{"formula": "IrCu4Al2", "sg": "R-3m", "xc": "HSE", "ΔEf [eV atom⁻¹]": -0.21}